Benchmark for Ho3Co11B4 (P6/mmm)

### Lattice constant a
| source | value | notes |
|---|---|---|
| PBE | 5.011 Å | calculated |
| measured | 5.03 Å | Ce3Co11B4 type, 298 K |

### Lattice constant c
| source | value | notes |
|---|---|---|
| PBE | 9.726 Å | calculated |
| measured | 9.846 Å | Ce3Co11B4 type, 298 K |